Calculated properties

trigonal TaReS2Se2 (P3m1) by DFT-LDA → computed band gap 0.00 eV
monoclinic Mg4NbBiN6 (Cm) by r²SCAN → density 4.840 g/cm³, mean distance to the nearest neighbour 2.019 Å, lattice constant a 5.962 Å, lattice constant b 10.25 Å, lattice constant c 5.424 Å, β of the conventional cell 90.26 °
rhombohedral GaAl4N5 (R3m) by r²SCAN → lattice constant a 3.108 Å, lattice constant c 38.07 Å, density 3.875 g/cm³, mean distance to the nearest neighbour 1.893 Å, shortest distance from Ga to its first shell of neighbours 1.925 Å, longest distance from Ga to its first shell of neighbours 1.960 Å
trigonal Hg3SSe2 (P3m1) by GAM (remark: without LO-TO splitting) → top optical phonon 234 cm⁻¹
tetragonal Hg2GeTe4 (I-4) by vdW-DF3-opt2 → energy of formation -0.06 eV per atom
TiNbGeC (P63mc) by r2SCAN+SOC → density of states within about 0.2 eV of the Fermi level 0.504 states/eV per atom
rhombohedral SrBiSbSnO6 (R3) by DFT-LDA → mean electronic relative permittivity 5.615, long-wavelength refractive index (mean over directions) 2.369, birefringence (extraordinary less ordinary index) -0.100
orthorhombic NOF (P212121), under an applied pressure of 4.5 GPa by PET-OMat-S+D3(BJ) (machine-learned potential) (remark: doubtful: it relaxed to a cell whose proportions differ from the given one's by over 8%) → volume 11.5 Å³ per atom